[DLPNO-CCSD(T)/CBS//B3LYP-D4 plus ωB97M-V/SMD solvation] the aqueous cleavage of the Si-O bond of Si(OH)2-O in the ring Si(OH)2O(SiH2O) (a cluster model of strained SiO2) by HF with HCl, 3 further explicit waters, etchant at 1 mol/L, its parts already together, associative path (remark: this method missed its lab check; the change with temperature is unreliable): log10 k (Eyring, per bond, k in s⁻¹, 80 °C, 1 M preassociated etchant) = 7.0
[DD-PBE0 on HSE06 geometries] zinc-blende GaAs, palladium-on-gallium substitution, charge 0, spin 3/2, about Td symmetry, nucleus: Ga with 4 As at 2.45 to 2.46 Å, 3.99 Å from the atom with the most spin, mean of 12 alike (remark: the ground state is unsure): Voronoi spin population of the atom = 0.024 electrons
[rev-vdW-DF2] 6-layer stack of BN in Ab Ca Ab Ca Ab Bc stacking, anion positions in capital letters, lowest atomic plane first (remark: not checked against measurements): interlayer gap d between layers 1 and 2 from the bottom, measured between facing atomic planes = 3.269 Å, interlayer gap d between layers 2 and 3 from the bottom, measured between facing atomic planes = 3.258 Å, interlayer gap d between layers 3 and 4 from the bottom, measured between facing atomic planes = 3.257 Å, interlayer gap d between layers 4 and 5 from the bottom, measured between facing atomic planes = 3.258 Å, interlayer gap d between layers 5 and 6 from the bottom, measured between facing atomic planes = 3.272 Å
[ωB97M-V/SMD//B3LYP-D4] silicon–chlorine bond cleavage by HF in aqueous media on a halogen-etched silicon surface modeled as a Si(SiH3)3–Cl cluster, 1 extra explicit H2O, 1 M etchant, associative mechanism (remark: this method missed its lab check): gas-phase electronic contribution to ΔG‡ at 25 °C = 91.5 kJ mol⁻¹, continuum solvation contribution to ΔG‡ at 25 °C = -102.3 kJ mol⁻¹, zero-point correction to the Gibbs free energy barrier at 25 °C = 10.6 kJ mol⁻¹, thermal enthalpy component of the free energy barrier at 25 °C = 1.4 kJ mol⁻¹, contribution of the entropy of activation to ΔG‡ at 25 °C (−TΔS‡) = 41.0 kJ mol⁻¹
[LC-ωPBE] a Ge dangling bond (backed by three Si) near the interface of SiO2 on relaxed Si0.75Ge0.25(001), 0.5 Å into the Si0.75Ge0.25 from interface 2, total charge 0, reaction: Ge• + NH3 → Ge-NH2 + H (remark: one path at one site in one model; the bonds that change differ from those named; the released atom ends up bonded, not free; an end point may not be fully relaxed; the products have a lower arrangement; not checked against measurements): formation energy of the final state from the neutral dangling bond and gas-phase NH3 = 1.47 eV
[LAK on r2SCAN geometries] non-crystalline In–Ga–Zn oxide with [In]:[Ga]:[Zn] = 1:2:1, O atom (bonded to 2 Ga and 1 Zn at 1.83 to 1.98 Å), quenched, defect-free, sample ID 8 (remark: such values missed their lab check; a learned potential made the glass; the sign means little, as η is near 1): ¹⁷O NMR quadrupolar coupling parameter C_Q = -5.13 MHz
[r2SCAN on HSE06 geometries] alpha-Al2O3 (R-3c), Y on Al's site next to a vacancy of Al, charge 0, spin 1/2, about C1 symmetry, nucleus: O with 3 Al at 1.87 to 1.98 Å, with the most spin (remark: a lower, rearranged state exists): ¹⁷O CQ = -11.3 MHz, Voronoi spin population of the atom = 0.714 electrons
[r²SCAN] added Ti atom in a-W64B20N16, atom relaxed after insertion at the largest voids, unweighted mean over sites (remark: not checked against measurements; a learned potential made the glass; the glass settled further at some sites): solution energy referenced to bulk Ti = -0.98 eV
[binary-encounter-Bethe (BEB) theory on G0W0 levels//ωB97X-D3(BJ)] gaseous PH(SiH3), name: hydrido(silyl)phosphorus (remark: not checked against measurements): Maxwell-averaged electron ionisation rate coefficient ⟨σv⟩ at Te = 2 eV = 3.2e-16 m³/s, Maxwell-averaged electron ionisation rate coefficient ⟨σv⟩ at Te = 3 eV = 2.5e-15 m³/s, Maxwell-averaged electron ionisation rate coefficient ⟨σv⟩ at Te = 5 eV = 1.6e-14 m³/s, Maxwell-averaged electron ionisation rate coefficient ⟨σv⟩ at Te = 10 eV = 7.5e-14 m³/s
[RPBE on rescaled r2SCAN geometries] excess oxygen atom in a-Cu50Ta50, single cell, highest saddle of the easiest percolating path, neighbours Cu 1.93, Ta 2.01, Ta 2.06, Ta 2.36 Å, no ZPE (remark: not checked against measurements; for H in metallic glasses such barriers are mostly above the measured ones; a learned potential made the glass): permeation activation energy EP per atom relative to O2 gas in its triplet state = -1.63 eV, Ea for diffusion = 1.73 eV
[PBEsol on HSE06 geometries] HfZrO4 (Pc), Y on Hf's site, polar orthorhombic phase, Hf and Zr in alternate (001) planes, charge 0, spin 1/2, about C1 symmetry, nucleus: Hf with 7 O at 2.02 to 2.22 Å, 2.21 Å from the atom with the most spin (remark: a lower, rearranged state exists; the defect's images may have set the spin's place): Voronoi spin population of the atom = -0.011 electrons
[BEEF-vdW on rev-vdW-DF2 geometries] pristine Ta(110), ordered monolayer of the carboxylic acid C13H23F3O2 (R-COOH → RCOO* + ½ H2, R = 12,12,12-trifluorododecyl) (remark: not checked against measurements; a small difference, which magnifies errors; at one density or more, a carboxylate has bent over, and binds through its carbon too): grafting energy per additional molecule between grafting densities of 3.26 and 3.72 nm⁻² (negative = favourable) = -1.6 eV, grafting energy per additional molecule between grafting densities of 3.72 and 4.35 nm⁻² (negative = favourable) = -2.9 eV